bare TiN(100), ordered monolayer of the thiol C18H38S (R-SH → RS* + ½ H2, R = octadecyl), 3.74 molecules per nm², 1 per cell by rev-vdW-DF2 (remark: this kind of calculation missed its lab check; such changes were mostly too negative) -> change in work function on coating 1.33 eV
Si(111):H (1 H per topmost Si), ordered monolayer of the alkene C14H25F3 (Si-H* + R-CH=CH2 → Si-CH2CH2R*, R = 12,12,12-trifluorododecyl), coverage 3.91 molecules nm⁻², 2 per surface cell by BEEF-vdW on rev-vdW-DF2 geometries (remark: this kind of calculation missed its lab check; such changes were mostly too negative) -> change in work function on coating (the step in the vacuum level, with no band bending) 0.38 eV
bare Ag(111) surface, ordered monolayer of the thiol C4H10S (R-SH → RS* + ½ H2, R = butyl), coverage 3.97 molecules nm⁻², 2 per surface cell by rev-vdW-DF2 (remark: this kind of calculation missed its lab check; without the metal adatoms that real thiolates bind; such changes were mostly too negative) -> change in work function on coating -0.60 eV
bare Mo(110) surface, ordered monolayer of the thiol C10H5F17S (R-SH → RS* + ½ H2, R = 1H,1H,2H,2H-perfluorodecyl), coverage 3.58 molecules nm⁻², 1 per surface cell by rev-vdW-DF2 (remark: this kind of calculation missed its lab check; such changes were mostly too negative) -> change in work function on coating -0.05 eV